Calculated properties

PBEsol+U run on orthorhombic BaCr2O5 (No. 59), +4.5% [001] uniaxial strain finished: maximum spin magnetic moment on a single atom = 2.020 Bohr magnetons
CHGNet 0.3.0 (machine-learned potential) run on rhombohedral ordered GaAs0.4Sb0.6 (No. 160), under biaxial strain of +1.5% in the (0001) plane finished: strain energy = 1.699 meV atom⁻¹, average in-plane normal stress (+ tensile, − compressive) = 0.655 GPa
rMGGAC run on trigonal TaW3Se7Te (No. 156) finished: density of electronic states g(E) within roughly 0.4 eV on either side of the Fermi level = 0.221 states/eV per atom
PET-OMAD-S (machine-learned potential) run on orthorhombic ordered Cd0.25Hg0.75S0.25Te0.75 (No. 25) finished: frequency of the lowest Γ-point optical mode (negative values denote imaginary frequencies) = 11.22 1/cm
r2SCAN+D3(BJ) run on hexagonal ordered AlTe0.5Se0.5 (No. 187) finished: CBM effective mass = 0.56 m₀
r²SCAN run on tetragonal barium titanate (No. 99), applied [100]–[001] shear of +5.4% finished: mean nearest-neighbour distance = 2.065 Å, minimum distance from O to its nearest neighbors = 1.844 Å, maximum distance from O to its first-shell neighbors = 2.112 Å
GGA-PBEsol run on ZrTiO4 (P-421m), -1% uniaxial strain along [001] finished: volume per atom = 11.5 A^3/atom
r²SCAN run on Ba2AuIn7 (P-4m2) finished: ρ_calc = 7.239 g/cm3, mean nearest-neighbour distance = 3.067 Å, unit-cell edge length a = 4.969 Å, cell parameter along the c axis = 11.85 Å, mean Au-site bond distance (CN = 4) = 2.869 Å